compound	symmetry	system	method	result
anti-Ruddlesden-Popper Ba4Sb2O	I4/mmm	(101) surface, ending in half a plane of BaO over Ba	r2SCAN+rVV10	surface relaxation Δz of the outer Ba atoms (relative to the slab center, outward positive) 0.03 Å; surface relaxation Δz of the outer O atoms (relative to the slab center, outward positive) -0.22 Å
Sn₂CuSb₃	No. 9	(0 1 0) slab, top layer Sb, then CuSnSb	r2SCAN+rVV10	workfunction 4.58 eV